First-principles data

With r²SCAN+rVV10, we obtain for initially bare α-MoO3(010), after adsorbing 7.0 HCl per nm² (1.29 nm² cell) (remark: a rebuilt layer, which a real surface needn't reach; from a provisional projection; the slab may be too thin) an average Cl–Mo ICOHP of added Cl bonded to 1 Mo of -4.82 eV and a mean ICOBI per Cl–Mo bond, added Cl with 1 Mo neighbours of 0.89.